Q: What does HSEsol give for CsHgTlCl6 (space group P312)?
A: The calculated band gap is 3.31 eV.

Task: estimate the B3LYP result for MgO₆SrTaY (space group F4̄3m).
Answer: calculated band gap 4.96 eV

Task: estimate the hybrid DFT (HSE06) result for FeO₄Rh (space group I4₁md) (remark: doubtful).
Answer: calculated band gap 1.36 eV

Q: What does DFT (r2SCAN) give for BaMn₂NdO₅ (space group P4/mmm)?
A: The calculated band gap is 0.00 eV.

Task: estimate the HISS result for CoSe₅Ta (space group Cmcm) (uniaxial strain ε = +0.75% along [100]).
Answer: calculated band gap 0.00 eV

Task: estimate the HSE06+D3 result for CF₅NS₂ (space group P1̄) (under biaxial strain of +2% in the (100) plane).
Answer: calculated band gap 4.77 eV

Q: What does r²SCAN-L give for Ti5Ru4Al (space group P4/mmm)?
A: The calculated band gap is 0.00 eV.

Q: What does DFT (r2SCAN) give for Na₂O₆SeZr (space group R3̄) (under biaxial strain of +2% in the (0001) plane)?
A: The calculated band gap is 2.19 eV.